DFT results

perovskite-type SrZrO3 in which tin replaces 6 of the zirconium atoms in 8 formula units, one quasi-random cell, stress-free; DFT-LDA (remark: not checked against measurements); E_form from 0.25 perovskite-type SrZrO3 and 0.75 perovskite-type SrSnO3 -32.4 meV per formula unit